Computed values

trigonal Cs2MgGe4 (P3m1) / r2SCAN / density ρ: 3.33 g cm⁻³ / atomization energy per atom: 2.78 eV/atom
hexagonal KPt6TlB2 (P6/mmm) / r2SCAN / magnetic moment per atom: 0.0 Bohr magnetons per atom